Calculated properties

optB86b-vdW predicts that a bilayer of GaSe-type GaInSe2 (Se-In-Ga-Se from the bottom) on SnSe2 in AbC AbbA stacking (sites lettered from the bottom, anions in capitals, strained to a common lattice) (remark: not checked against measurements) has a valence band maximum with respect to the top-surface vacuum level of -5.755 eV and a conduction band edge E_c relative to the vacuum level on the upper side of -5.126 eV.
HSE06 on r²SCAN+rVV10 geometries predicts that a 5-layer stack of MoSe2 in AbA BcB AbA CaC AbA stacking (sites lettered from the bottom, anions in capitals) (remark: not checked against measurements) has an absolute Γ-point VBM position (referenced to the vacuum above) of -5.415 eV, a layer-projected weight of the valence band maximum (VBM) on layer 1 from the bottom of 10 %, a layer-projected weight of the valence band maximum (VBM) on layer 2 from the bottom of 40 %, a layer-projected weight of the valence band maximum (VBM) on layer 3 from the bottom of 35 %, a layer-projected weight of the valence band maximum (VBM) on layer 4 from the bottom of 13 % and a layer-projected weight of the valence band maximum (VBM) on layer 5 from the bottom of 2 %.
DFT-LDA gives a bilayer of ZrSSe (Se-Zr-S from the bottom) on GaSe in AbbA CaB stacking (sites lettered from the bottom, anions in capitals, strained to a common lattice) (remark: not checked against measurements) a valence band maximum with respect to the top-surface vacuum level of -5.768 eV and a conduction band edge E_c relative to the vacuum level on the upper side of -5.372 eV.
rev-vdW-DF2 with spin-orbit coupling gives ZrSSe (S-Zr-Se upward) on ZrS₂, AbC AcB stacked heterobilayer (stacking sequence read from the bottom up, capital letters denote anions, lattice-matched by strain) (remark: not checked against measurements) an absolute Γ-point VBM position (referenced to the vacuum above) of -5.829 eV, a layer-projected weight of the valence band maximum (VBM) on layer 1 from the bottom of 0.00 %, a layer-projected weight of the valence band maximum (VBM) on layer 2 from the bottom of 100 %, a M-valley conduction band edge E_c relative to the vacuum level on the upper side of -5.440 eV, a CBM weight on layer 1 from the bottom of 87 % and a CBM weight on layer 2 from the bottom of 13 %.
rev-vdW-DF2 gives monolayer SnSSe on monolayer ZrS₂, Se-Sn-S from the bottom, in AbC AbC stacking (stacking sequence read from the bottom up, capital letters denote anions, lattice-matched by strain) (remark: not checked against measurements) a valence band maximum with respect to the top-surface vacuum level of -6.360 eV and a conduction band edge E_c relative to the vacuum level on the upper side of -5.805 eV.
DFT-LDA predicts that an antiparallel bilayer of Bi2Se3 in AbCaB CbAcB stacking (stacking sequence read from the bottom up, capital letters denote anions) (remark: not checked against measurements) has a valence band maximum with respect to the top-surface vacuum level of -5.705 eV and a conduction band edge E_c relative to the vacuum level on the upper side of -5.280 eV.
rev-vdW-DF2 gives parallel bilayer ZnCl₂ (CdI₂ prototype) in the eclipsed AA stacking AbC AbC (stacking sequence read from the bottom up, capital letters denote anions) (remark: not checked against measurements) a valence band maximum with respect to the top-surface vacuum level of -7.944 eV and a conduction band edge E_c relative to the vacuum level on the upper side of -3.682 eV.
HSE06 on r²SCAN+rVV10 geometries predicts that an antiparallel bilayer of CdI2-type ZnCl2 on PtS2 in AbC AcB stacking (sites lettered from the bottom, anions in capitals, strained to a common lattice) (remark: not checked against measurements) has a VBM relative to the vacuum level above (at 0.50 of the way from Γ to K) of -6.879 eV, a layer-projected weight of the valence band maximum (VBM) on layer 1 from the bottom of 98 %, a layer-projected weight of the valence band maximum (VBM) on layer 2 from the bottom of 2 %, an E_CBM − E_vac(top) at 0.46 of the way from Γ to M of -4.207 eV, a CBM weight on layer 1 from the bottom of 99 % and a CBM weight on layer 2 from the bottom of 1 %.
HSE06 on r²SCAN+rVV10 geometries predicts that the NbOI₂-type NbOCl₂ monolayer (-2% uniaxial strain along the metal-oxygen chain axis, other axis clamped, relaxed from a polar start) (remark: not checked against measurements; it has no polar well) has a valence band maximum relative to the vacuum above (at 0.58 of the way from X to S) of -6.840 eV and an Y-point conduction-band minimum (CBM) measured from the upper-surface vacuum level of -5.039 eV.
optB86b-vdW gives a bilayer of ZrSSe (S-Zr-Se from the bottom) on SnSe2 in AbC AcB stacking (sites lettered from the bottom, anions in capitals, strained to a common lattice) (remark: not checked against measurements) a valence band maximum with respect to the top-surface vacuum level of -6.028 eV and a conduction band edge E_c relative to the vacuum level on the upper side of -5.441 eV.
DFT-LDA gives a bilayer of GaSe-type Ga2SSe (S-Ga-Ga-Se from the bottom) in AbbA CbbC stacking (stacking sequence read from the bottom up, capital letters denote anions) (remark: not checked against measurements) a valence band maximum with respect to the top-surface vacuum level of -5.604 eV and a conduction band edge E_c relative to the vacuum level on the upper side of -3.907 eV.
PBEsol with spin-orbit coupling predicts that a CuSbP₂S₆ monolayer isostructural with monolayer CuInP₂S₆ (polarization up, relaxed from polar initial positions) (remark: not checked against measurements; another form is lower than the polar one) has a vacuum-aligned VBM (top-side vacuum, at fractional distance 0.53 from Γ to M) of -5.589 eV and a K-point conduction-band minimum (CBM) measured from the upper-surface vacuum level of -3.988 eV.
HSE06 on r²SCAN+rVV10 geometries predicts that NbOI₂-type NbOFCl monolayer, Cl/F bridge-ordered, metals dimerized across Cl (initialized with a polar distortion and relaxed) (remark: not checked against measurements; another form is lower than the polar one) has a valence band maximum relative to the vacuum above (at X) of -6.488 eV and an Y-point conduction-band minimum (CBM) measured from the upper-surface vacuum level of -4.748 eV.
DFT-LDA predicts that a bilayer of PtSSe (Se-Pt-S from the bottom) on H-MoTe2 in AbA BaC stacking (sites lettered from the bottom, anions in capitals, strained to a common lattice) (remark: not checked against measurements) has a valence band maximum with respect to the top-surface vacuum level of -5.984 eV and a conduction band edge E_c relative to the vacuum level on the upper side of -5.120 eV.
rev-vdW-DF2 with spin-orbit coupling predicts that 4L GaS (AbbA/BccB/CbbC/BccB) (stacking sequence read from the bottom up, capital letters denote anions) (remark: not checked against measurements) has a VBM relative to the vacuum level above (at 0.10 of the way from Γ to K) of -5.934 eV, a layer-projected weight of the valence band maximum (VBM) on layer 1 from the bottom of 14 %, a layer-projected weight of the valence band maximum (VBM) on layer 2 from the bottom of 37 %, a layer-projected weight of the valence band maximum (VBM) on layer 3 from the bottom of 36 %, a layer-projected weight of the valence band maximum (VBM) on layer 4 from the bottom of 13 % and a conduction band minimum at Γ relative to the top vacuum level of -4.175 eV.
optB86b-vdW predicts that monolayer SnSSe on monolayer PtSe₂, Se-Sn-S from the bottom, in AbC AbC stacking (stacking sequence read from the bottom up, capital letters denote anions, lattice-matched by strain) (remark: not checked against measurements) has a valence band maximum with respect to the top-surface vacuum level of -5.882 eV and a conduction band edge E_c relative to the vacuum level on the upper side of -5.525 eV.
r²SCAN+rVV10 predicts that bilayer MoSSe with the S–S interface (Se–Mo–S/S–Mo–Se) and AbA BcB stacking (at 8 GPa vertical pressure, sites listed from the bottom up, capitals for anions) (remark: not checked against measurements) has an absolute Γ-point VBM position (referenced to the vacuum above) of -4.454 eV, a layer-projected weight of the valence band maximum (VBM) on layer 1 from the bottom of 46 %, a layer-projected weight of the valence band maximum (VBM) on layer 2 from the bottom of 55 %, a K-point conduction-band minimum (CBM) measured from the upper-surface vacuum level of -4.071 eV, a CBM weight on layer 1 from the bottom of 100 % and a CBM weight on layer 2 from the bottom of 0.00 %.
HSE06 on r²SCAN+rVV10 geometries gives a bilayer of α-In2Se3-type Ga2Te3 (fourfold side down) on α-In2Se3-type Ga2Te3 (fourfold side up) in AcBbA BcCaB stacking (sites lettered from the bottom, anions in capitals) (remark: not checked against measurements; a layer's own planes slip at some shifts, so it may keep its form only by symmetry) a vacuum-aligned VBM (top-side vacuum, at fractional distance 0.30 from Γ to M) of -5.552 eV, a layer-projected weight of the valence band maximum (VBM) on layer 1 from the bottom of 2 %, a layer-projected weight of the valence band maximum (VBM) on layer 2 from the bottom of 98 %, a M-valley conduction band edge E_c relative to the vacuum level on the upper side of -4.895 eV, a CBM weight on layer 1 from the bottom of 83 % and a CBM weight on layer 2 from the bottom of 17 %.
optB86b-vdW gives a bilayer of WSiGeN4 (N-Si-N-W-N-Ge-N from the bottom) on MoSi2N4 in AbBcBbA CbBaBbC stacking (sites lettered from the bottom, anions in capitals, strained to a common lattice) (remark: not checked against measurements) a valence band maximum with respect to the top-surface vacuum level of -5.802 eV and a conduction band edge E_c relative to the vacuum level on the upper side of -4.449 eV.